| Formula | Case | Theory | Remark | Result |
|---|---|---|---|---|
| gaseous Al(CH3CH(CH2)CH3)3 | 10 Pa mixed with 100 Pa of N2 | unimolecular rate theory on ωB97M(2)//PBE0-D3(BJ) | the same calculation in ωB97M-V missed its lab check on main-group rates | log10 k_uni (k_uni in s⁻¹, summed over all one-step decomposition channels) at 100 °C -2.3; log10 k_uni (k_uni in s⁻¹, summed over all one-step decomposition channels) at 200 °C 1.1; log10 k_uni (k_uni in s⁻¹, summed over all one-step decomposition channels) at 300 °C 3.3; log10 k_uni (k_uni in s⁻¹, summed over all one-step decomposition channels) at 400 °C 4.9; T at which k_uni,tot = 0.01 s⁻¹ (one-step decomposition) 110 °C |
| gaseous HCHO | 10 Pa mixed with 100 Pa of N2 | unimolecular rate theory on r²SCAN-D4//PBE0-D3(BJ) | the same calculation in ωB97M-V missed its lab check on main-group rates | log10 k_uni (k_uni in s⁻¹, summed over all one-step decomposition channels) at 100 °C -34.7; log10 k_uni (k_uni in s⁻¹, summed over all one-step decomposition channels) at 200 °C -25.1; log10 k_uni (k_uni in s⁻¹, summed over all one-step decomposition channels) at 300 °C -18.9; log10 k_uni (k_uni in s⁻¹, summed over all one-step decomposition channels) at 400 °C -14.5 |
| gaseous Al(CH3CH(CH2)CH3)2(acac) | 10 Pa in 100 Pa of N2, acac: acetylacetonate | unimolecular rate theory on ωB97M(2)//PBE0-D3(BJ) | the same calculation in ωB97M-V missed its lab check on main-group rates | log10 k_uni (k_uni in s⁻¹, summed over all one-step decomposition channels) at 100 °C -15.7; log10 k_uni (k_uni in s⁻¹, summed over all one-step decomposition channels) at 200 °C -9.5; log10 k_uni (k_uni in s⁻¹, summed over all one-step decomposition channels) at 300 °C -5.4; log10 k_uni (k_uni in s⁻¹, summed over all one-step decomposition channels) at 400 °C -2.5; T at which k_uni,tot = 0.01 s⁻¹ (one-step decomposition) 420 °C |
| gaseous CH2F2 | 10 Pa mixed with 100 Pa of N2 | unimolecular rate theory on r²SCAN-D4//PBE0-D3(BJ) | the same calculation in ωB97M-V missed its lab check on main-group rates | log10 k_uni (k_uni in s⁻¹, summed over all one-step decomposition channels) at 100 °C -33.9; log10 k_uni (k_uni in s⁻¹, summed over all one-step decomposition channels) at 200 °C -24.1; log10 k_uni (k_uni in s⁻¹, summed over all one-step decomposition channels) at 300 °C -17.7; log10 k_uni (k_uni in s⁻¹, summed over all one-step decomposition channels) at 400 °C -13.2 |
| gaseous SiI3OCH(CH3)2 | 10 Pa mixed with 100 Pa of N2 | unimolecular rate theory on PBE0-D3(BJ) | the same calculation in ωB97M-V missed its lab check on main-group rates | log10 k_uni (k_uni in s⁻¹, summed over all one-step decomposition channels) at 100 °C -15.8; log10 k_uni (k_uni in s⁻¹, summed over all one-step decomposition channels) at 200 °C -9.5; log10 k_uni (k_uni in s⁻¹, summed over all one-step decomposition channels) at 300 °C -5.4; log10 k_uni (k_uni in s⁻¹, summed over all one-step decomposition channels) at 400 °C -2.4; T at which k_uni,tot = 0.01 s⁻¹ (one-step decomposition) 420 °C |
| gaseous Al(N(CH3)2)2Cp | 10 Pa in 100 Pa of N2 | unimolecular rate theory on ωB97M(2)//PBE0-D3(BJ) | the same calculation in ωB97M-V missed its lab check on main-group rates | log10 k_uni (k_uni in s⁻¹, summed over all one-step decomposition channels) at 100 °C -12.3; log10 k_uni (k_uni in s⁻¹, summed over all one-step decomposition channels) at 200 °C -6.9; log10 k_uni (k_uni in s⁻¹, summed over all one-step decomposition channels) at 300 °C -3.4; log10 k_uni (k_uni in s⁻¹, summed over all one-step decomposition channels) at 400 °C -0.9; T at which k_uni,tot = 0.01 s⁻¹ (one-step decomposition) 350 °C |
| gaseous AlHCl2 | 10 Pa mixed with 100 Pa of N2 | unimolecular rate theory on PBE0-D3(BJ) | the same calculation in ωB97M-V missed its lab check on main-group rates | log10 k_uni (k_uni in s⁻¹, summed over all one-step decomposition channels) at 100 °C -25.6; log10 k_uni (k_uni in s⁻¹, summed over all one-step decomposition channels) at 200 °C -17.8; log10 k_uni (k_uni in s⁻¹, summed over all one-step decomposition channels) at 300 °C -12.7; log10 k_uni (k_uni in s⁻¹, summed over all one-step decomposition channels) at 400 °C -9.2; T at which k_uni,tot = 0.01 s⁻¹ (one-step decomposition) 795 °C |
| gaseous cyclo[CH2CH2CH2CH2CH2CH2CHCH] | 10 Pa mixed with 100 Pa of N2 | unimolecular rate theory on CCSD(T)//PBE0-D3(BJ) | the same calculation in ωB97M-V missed its lab check on main-group rates; faster routes may be missing | log10 k_uni (k_uni in s⁻¹, summed over all one-step decomposition channels) at 100 °C -25.8; log10 k_uni (k_uni in s⁻¹, summed over all one-step decomposition channels) at 200 °C -17.6; log10 k_uni (k_uni in s⁻¹, summed over all one-step decomposition channels) at 300 °C -12.3; log10 k_uni (k_uni in s⁻¹, summed over all one-step decomposition channels) at 400 °C -8.5; T at which k_uni,tot = 0.01 s⁻¹ (one-step decomposition) 675 °C |
| gaseous Al(C2H5)2Cp | 10 Pa mixed with 100 Pa of N2 | unimolecular rate theory on ωB97M(2)//PBE0-D3(BJ) | the same calculation in ωB97M-V missed its lab check on main-group rates | log10 k_uni (k_uni in s⁻¹, summed over all one-step decomposition channels) at 100 °C -10.8; log10 k_uni (k_uni in s⁻¹, summed over all one-step decomposition channels) at 200 °C -5.8; log10 k_uni (k_uni in s⁻¹, summed over all one-step decomposition channels) at 300 °C -2.5; log10 k_uni (k_uni in s⁻¹, summed over all one-step decomposition channels) at 400 °C -0.2; T at which k_uni,tot = 0.01 s⁻¹ (one-step decomposition) 320 °C |
| gaseous Al(CH3CH(CH3)O)(N(CH3)2)2 | 10 Pa mixed with 100 Pa of N2 | unimolecular rate theory on ωB97M-V//PBE0-D3(BJ) | this method missed its lab check on main-group rates | log10 k_uni (k_uni in s⁻¹, summed over all one-step decomposition channels) at 100 °C -8.1; log10 k_uni (k_uni in s⁻¹, summed over all one-step decomposition channels) at 200 °C -3.6; log10 k_uni (k_uni in s⁻¹, summed over all one-step decomposition channels) at 300 °C -0.6; log10 k_uni (k_uni in s⁻¹, summed over all one-step decomposition channels) at 400 °C 1.6; T at which k_uni,tot = 0.01 s⁻¹ (one-step decomposition) 245 °C |
| gaseous BHF2 | 10 Pa in 100 Pa of N2 | unimolecular rate theory on ωB97M-V//PBE0-D3(BJ) | this method missed its lab check on main-group rates | log10 k_uni (k_uni in s⁻¹, summed over all one-step decomposition channels) at 100 °C -46.3; log10 k_uni (k_uni in s⁻¹, summed over all one-step decomposition channels) at 200 °C -34.0; log10 k_uni (k_uni in s⁻¹, summed over all one-step decomposition channels) at 300 °C -26.1; log10 k_uni (k_uni in s⁻¹, summed over all one-step decomposition channels) at 400 °C -20.5 |
| gaseous SiCl3OCH(CH3)2 | 10 Pa mixed with 100 Pa of N2 | unimolecular rate theory on r²SCAN-D4//PBE0-D3(BJ) | the same calculation in ωB97M-V missed its lab check on main-group rates | log10 k_uni (k_uni in s⁻¹, summed over all one-step decomposition channels) at 100 °C -14.7; log10 k_uni (k_uni in s⁻¹, summed over all one-step decomposition channels) at 200 °C -8.7; log10 k_uni (k_uni in s⁻¹, summed over all one-step decomposition channels) at 300 °C -4.7; log10 k_uni (k_uni in s⁻¹, summed over all one-step decomposition channels) at 400 °C -1.9; T at which k_uni,tot = 0.01 s⁻¹ (one-step decomposition) 395 °C |
| gaseous Al(N(CH3)2)I2 | 10 Pa mixed with 100 Pa of N2 | unimolecular rate theory on r²SCAN-D4//PBE0-D3(BJ) | the same calculation in ωB97M-V missed its lab check on main-group rates | log10 k_uni (k_uni in s⁻¹, summed over all one-step decomposition channels) at 100 °C -7.9; log10 k_uni (k_uni in s⁻¹, summed over all one-step decomposition channels) at 200 °C -3.3; log10 k_uni (k_uni in s⁻¹, summed over all one-step decomposition channels) at 300 °C -0.4; log10 k_uni (k_uni in s⁻¹, summed over all one-step decomposition channels) at 400 °C 1.7; T at which k_uni,tot = 0.01 s⁻¹ (one-step decomposition) 240 °C |
| gaseous Al(C2H5)Cl2 | 10 Pa mixed with 100 Pa of N2 | unimolecular rate theory on CCSD(T)//PBE0-D3(BJ) | the same calculation in ωB97M-V missed its lab check on main-group rates | log10 k_uni (k_uni in s⁻¹, summed over all one-step decomposition channels) at 100 °C -10.1; log10 k_uni (k_uni in s⁻¹, summed over all one-step decomposition channels) at 200 °C -5.3; log10 k_uni (k_uni in s⁻¹, summed over all one-step decomposition channels) at 300 °C -2.2; log10 k_uni (k_uni in s⁻¹, summed over all one-step decomposition channels) at 400 °C 0.0; T at which k_uni,tot = 0.01 s⁻¹ (one-step decomposition) 305 °C |
| gaseous Al(C2H5)2Br | 10 Pa in 100 Pa of N2 | unimolecular rate theory on ωB97M(2)//PBE0-D3(BJ) | the same calculation in ωB97M-V missed its lab check on main-group rates | log10 k_uni (k_uni in s⁻¹, summed over all one-step decomposition channels) at 100 °C -7.7; log10 k_uni (k_uni in s⁻¹, summed over all one-step decomposition channels) at 200 °C -3.3; log10 k_uni (k_uni in s⁻¹, summed over all one-step decomposition channels) at 300 °C -0.5; log10 k_uni (k_uni in s⁻¹, summed over all one-step decomposition channels) at 400 °C 1.6; T at which k_uni,tot = 0.01 s⁻¹ (one-step decomposition) 240 °C |
| gaseous AlH2Cl | 10 Pa mixed with 100 Pa of N2 | unimolecular rate theory on PBE0-D3(BJ) | the same calculation in ωB97M-V missed its lab check on main-group rates | log10 k_uni (k_uni in s⁻¹, summed over all one-step decomposition channels) at 100 °C -27.6; log10 k_uni (k_uni in s⁻¹, summed over all one-step decomposition channels) at 200 °C -19.4; log10 k_uni (k_uni in s⁻¹, summed over all one-step decomposition channels) at 300 °C -14.1; log10 k_uni (k_uni in s⁻¹, summed over all one-step decomposition channels) at 400 °C -10.4 |
| gaseous AlH(CH3)Br | 10 Pa mixed with 100 Pa of N2 | unimolecular rate theory on ωB97M-V//PBE0-D3(BJ) | this method missed its lab check on main-group rates | log10 k_uni (k_uni in s⁻¹, summed over all one-step decomposition channels) at 100 °C -26.5; log10 k_uni (k_uni in s⁻¹, summed over all one-step decomposition channels) at 200 °C -18.1; log10 k_uni (k_uni in s⁻¹, summed over all one-step decomposition channels) at 300 °C -12.6; log10 k_uni (k_uni in s⁻¹, summed over all one-step decomposition channels) at 400 °C -8.7; T at which k_uni,tot = 0.01 s⁻¹ (one-step decomposition) 690 °C |
| gaseous Al(CH3CH(CH2)CH3)2Cp | 10 Pa mixed with 100 Pa of N2 | unimolecular rate theory on ωB97M-V//PBE0-D3(BJ) | this method missed its lab check on main-group rates | log10 k_uni (k_uni in s⁻¹, summed over all one-step decomposition channels) at 100 °C -6.6; log10 k_uni (k_uni in s⁻¹, summed over all one-step decomposition channels) at 200 °C -2.4; log10 k_uni (k_uni in s⁻¹, summed over all one-step decomposition channels) at 300 °C 0.4; log10 k_uni (k_uni in s⁻¹, summed over all one-step decomposition channels) at 400 °C 2.4; T at which k_uni,tot = 0.01 s⁻¹ (one-step decomposition) 210 °C |
| gaseous SiH2I2 | 10 Pa mixed with 100 Pa of N2 | unimolecular rate theory on CCSD(T)//PBE0-D3(BJ) | the same calculation in ωB97M-V missed its lab check on main-group rates | log10 k_uni (k_uni in s⁻¹, summed over all one-step decomposition channels) at 100 °C -20.5; log10 k_uni (k_uni in s⁻¹, summed over all one-step decomposition channels) at 200 °C -13.5; log10 k_uni (k_uni in s⁻¹, summed over all one-step decomposition channels) at 300 °C -9.0; log10 k_uni (k_uni in s⁻¹, summed over all one-step decomposition channels) at 400 °C -5.9; T at which k_uni,tot = 0.01 s⁻¹ (one-step decomposition) 595 °C |
| gaseous SiCl3OCH(CH2N(CH3)2)(CH3) | 10 Pa mixed with 100 Pa of N2 | unimolecular rate theory on ωB97M(2)//PBE0-D3(BJ) | the same calculation in ωB97M-V missed its lab check on main-group rates; faster routes may be missing | log10 k_uni (k_uni in s⁻¹, summed over all one-step decomposition channels) at 100 °C -18.4; log10 k_uni (k_uni in s⁻¹, summed over all one-step decomposition channels) at 200 °C -11.4; log10 k_uni (k_uni in s⁻¹, summed over all one-step decomposition channels) at 300 °C -6.9; log10 k_uni (k_uni in s⁻¹, summed over all one-step decomposition channels) at 400 °C -3.7; T at which k_uni,tot = 0.01 s⁻¹ (one-step decomposition) 465 °C |
| gaseous Al(CH3CH(CH2)CH3)2(CH3) | 10 Pa mixed with 100 Pa of N2 | unimolecular rate theory on r²SCAN-D4//PBE0-D3(BJ) | the same calculation in ωB97M-V missed its lab check on main-group rates | log10 k_uni (k_uni in s⁻¹, summed over all one-step decomposition channels) at 100 °C 0.1; log10 k_uni (k_uni in s⁻¹, summed over all one-step decomposition channels) at 200 °C 2.8; log10 k_uni (k_uni in s⁻¹, summed over all one-step decomposition channels) at 300 °C 4.6; log10 k_uni (k_uni in s⁻¹, summed over all one-step decomposition channels) at 400 °C 5.8; T at which k_uni,tot = 0.01 s⁻¹ (one-step decomposition) 50 °C |
| gaseous Ti(N(CH3)2)2Cl2 | 10 Pa in 100 Pa of N2 | unimolecular rate theory on r²SCAN-D4//PBE0-D3(BJ) | the same calculation in ωB97M-V missed its lab check on main-group rates | log10 k_uni (k_uni in s⁻¹, summed over all one-step decomposition channels) at 100 °C -12.8; log10 k_uni (k_uni in s⁻¹, summed over all one-step decomposition channels) at 200 °C -6.1; log10 k_uni (k_uni in s⁻¹, summed over all one-step decomposition channels) at 300 °C -1.7; log10 k_uni (k_uni in s⁻¹, summed over all one-step decomposition channels) at 400 °C 0.5; T at which k_uni,tot = 0.01 s⁻¹ (one-step decomposition) 295 °C |
| gaseous Ti(N(CH3)2)3Cp | 10 Pa mixed with 100 Pa of N2 | unimolecular rate theory on ωB97M(2)//PBE0-D3(BJ) | the same calculation in ωB97M-V missed its lab check on main-group rates | log10 k_uni (k_uni in s⁻¹, summed over all one-step decomposition channels) at 100 °C -4.8; log10 k_uni (k_uni in s⁻¹, summed over all one-step decomposition channels) at 200 °C -1.1; log10 k_uni (k_uni in s⁻¹, summed over all one-step decomposition channels) at 300 °C 1.2; log10 k_uni (k_uni in s⁻¹, summed over all one-step decomposition channels) at 400 °C 2.9; T at which k_uni,tot = 0.01 s⁻¹ (one-step decomposition) 170 °C |
| gaseous SiBr(CH3)3 | 10 Pa mixed with 100 Pa of N2 | unimolecular rate theory on PBE0-D3(BJ) | the same calculation in ωB97M-V missed its lab check on main-group rates; faster routes may be missing | log10 k_uni (k_uni in s⁻¹, summed over all one-step decomposition channels) at 100 °C -28.2; log10 k_uni (k_uni in s⁻¹, summed over all one-step decomposition channels) at 200 °C -18.5; log10 k_uni (k_uni in s⁻¹, summed over all one-step decomposition channels) at 300 °C -12.6; log10 k_uni (k_uni in s⁻¹, summed over all one-step decomposition channels) at 400 °C -8.7; T at which k_uni,tot = 0.01 s⁻¹ (one-step decomposition) 650 °C |
| gaseous Al(CH3CH(CH2)CH3)2(Me-amd) | 10 Pa in 100 Pa of N2, Me-amd: N,N'-dimethylacetamidinate | unimolecular rate theory on PBE0-D3(BJ) | the same calculation in ωB97M-V missed its lab check on main-group rates; faster routes may be missing | log10 k_uni (k_uni in s⁻¹, summed over all one-step decomposition channels) at 100 °C -17.6; log10 k_uni (k_uni in s⁻¹, summed over all one-step decomposition channels) at 200 °C -11.1; log10 k_uni (k_uni in s⁻¹, summed over all one-step decomposition channels) at 300 °C -6.8; log10 k_uni (k_uni in s⁻¹, summed over all one-step decomposition channels) at 400 °C -3.4; T at which k_uni,tot = 0.01 s⁻¹ (one-step decomposition) 445 °C |
| gaseous SiBr3CH3 | 10 Pa in 100 Pa of N2 | unimolecular rate theory on ωB97M-V//PBE0-D3(BJ) | this method missed its lab check on main-group rates | log10 k_uni (k_uni in s⁻¹, summed over all one-step decomposition channels) at 100 °C -32.6; log10 k_uni (k_uni in s⁻¹, summed over all one-step decomposition channels) at 200 °C -22.7; log10 k_uni (k_uni in s⁻¹, summed over all one-step decomposition channels) at 300 °C -16.0; log10 k_uni (k_uni in s⁻¹, summed over all one-step decomposition channels) at 400 °C -11.0; T at which k_uni,tot = 0.01 s⁻¹ (one-step decomposition) 725 °C |
| gaseous Ti(N(CH3)2)4 | 10 Pa mixed with 100 Pa of N2 | unimolecular rate theory on r²SCAN-D4//PBE0-D3(BJ) | the same calculation in ωB97M-V missed its lab check on main-group rates | log10 k_uni (k_uni in s⁻¹, summed over all one-step decomposition channels) at 100 °C -10.7; log10 k_uni (k_uni in s⁻¹, summed over all one-step decomposition channels) at 200 °C -4.3; log10 k_uni (k_uni in s⁻¹, summed over all one-step decomposition channels) at 300 °C -0.2; log10 k_uni (k_uni in s⁻¹, summed over all one-step decomposition channels) at 400 °C 2.1; T at which k_uni,tot = 0.01 s⁻¹ (one-step decomposition) 250 °C |
| gaseous SiCl3CH3 | 10 Pa mixed with 100 Pa of N2 | unimolecular rate theory on ωB97M-V//PBE0-D3(BJ) | this method missed its lab check on main-group rates | log10 k_uni (k_uni in s⁻¹, summed over all one-step decomposition channels) at 100 °C -34.6; log10 k_uni (k_uni in s⁻¹, summed over all one-step decomposition channels) at 200 °C -24.4; log10 k_uni (k_uni in s⁻¹, summed over all one-step decomposition channels) at 300 °C -17.5; log10 k_uni (k_uni in s⁻¹, summed over all one-step decomposition channels) at 400 °C -12.4; T at which k_uni,tot = 0.01 s⁻¹ (one-step decomposition) 780 °C |
| gaseous Al(CH3CH(CH3)O)(CH3)2 | 10 Pa in 100 Pa of N2 | unimolecular rate theory on r²SCAN-D4//PBE0-D3(BJ) | the same calculation in ωB97M-V missed its lab check on main-group rates | log10 k_uni (k_uni in s⁻¹, summed over all one-step decomposition channels) at 100 °C -7.1; log10 k_uni (k_uni in s⁻¹, summed over all one-step decomposition channels) at 200 °C -1.9; log10 k_uni (k_uni in s⁻¹, summed over all one-step decomposition channels) at 300 °C 1.6; log10 k_uni (k_uni in s⁻¹, summed over all one-step decomposition channels) at 400 °C 3.4; T at which k_uni,tot = 0.01 s⁻¹ (one-step decomposition) 200 °C |
| gaseous SiH3Cl | 10 Pa mixed with 100 Pa of N2 | unimolecular rate theory on PBE0-D3(BJ) | the same calculation in ωB97M-V missed its lab check on main-group rates | log10 k_uni (k_uni in s⁻¹, summed over all one-step decomposition channels) at 100 °C -22.2; log10 k_uni (k_uni in s⁻¹, summed over all one-step decomposition channels) at 200 °C -14.9; log10 k_uni (k_uni in s⁻¹, summed over all one-step decomposition channels) at 300 °C -10.2; log10 k_uni (k_uni in s⁻¹, summed over all one-step decomposition channels) at 400 °C -6.9; T at which k_uni,tot = 0.01 s⁻¹ (one-step decomposition) 650 °C |
| gaseous Al(dmap)(CH3)2 | 10 Pa in 100 Pa of N2, dmap: 1-dimethylamino-2-propoxide | unimolecular rate theory on r²SCAN-D4//PBE0-D3(BJ) | the same calculation in ωB97M-V missed its lab check on main-group rates | log10 k_uni (k_uni in s⁻¹, summed over all one-step decomposition channels) at 100 °C -18.5; log10 k_uni (k_uni in s⁻¹, summed over all one-step decomposition channels) at 200 °C -11.0; log10 k_uni (k_uni in s⁻¹, summed over all one-step decomposition channels) at 300 °C -5.7; log10 k_uni (k_uni in s⁻¹, summed over all one-step decomposition channels) at 400 °C -2.0; T at which k_uni,tot = 0.01 s⁻¹ (one-step decomposition) 400 °C |
| gaseous AlH2I | 10 Pa mixed with 100 Pa of N2 | unimolecular rate theory on ωB97M(2)//PBE0-D3(BJ) | the same calculation in ωB97M-V missed its lab check on main-group rates | log10 k_uni (k_uni in s⁻¹, summed over all one-step decomposition channels) at 100 °C -25.4; log10 k_uni (k_uni in s⁻¹, summed over all one-step decomposition channels) at 200 °C -17.7; log10 k_uni (k_uni in s⁻¹, summed over all one-step decomposition channels) at 300 °C -12.7; log10 k_uni (k_uni in s⁻¹, summed over all one-step decomposition channels) at 400 °C -9.2 |